Calculated properties

| compound | space group | theory | result |
|---|---|---|---|
| hexagonal PtBe$_{5}$ | P6$_{3}$mc, hexagonal | r2SCAN meta-GGA | magnetic moment per atom 0.00 μ_B/atom |
| tetragonal LiMn$_{2}$NSe | P4/mmm, tetragonal | a test of r²SCAN's magnetic order (no splitting calculated) | average altermagnetic spin splitting (HSE06) 0.000 eV |
| trigonal RbLa$_{2}$TaO$_{6}$ | P$\bar{3}$1m, trigonal | HSE06 hybrid DFT | theoretical band-gap energy 4.88 eV |
| orthorhombic EuSiH$_{2}$ | Pnma, orthorhombic | HSE06 hybrid DFT | theoretical band-gap energy 0.00 eV |
| orthorhombic CoGeO$_{3}$ | Cmmm, orthorhombic | r²SCAN+U | density 6.12 g/cm³ |
| triclinic CrIBr$_{2}$ | P$\bar{1}$, triclinic | r²SCAN+rVV10 | density 4.80 g/cm³; E$_{compound}$ − E$_{competing}$ phases 6 meV atom⁻¹; cohesive energy (E$_{coh}$) 2.97 eV atom⁻¹ |
| La2NiMnO6 | P21/c | r²SCAN+U | density 6.93 g/cm³ |
| monoclinic VBr$_{3}$ | C2/c, monoclinic | r²SCAN+U+rVV10 | magnetic moment per atom 0.00 μ_B/atom |